Calculated properties

formula & case & theory & remark & ¹⁷O C_Q [MHz] \\
\hline
InGaZnO$_{4}$ (amorphous, low density, 4.75 g/cm³) & O atom (bonded to 2 Ga and 1 Zn; 3.52 Å from the defect) at an O vacancy (charge +2; the missing O was bonded to 1 In, 1 Ga and 1 Zn; nearest metals In at 2.4 Å, Zn at 2.5 Å, Ga at 3.0 Å, Ga at 3.4 Å and Zn at 3.8 Å) & LAK on r²SCAN geometries & such values missed their lab check; a learned potential made the glass; includes a lasting rearrangement of the glass & 5.58 \\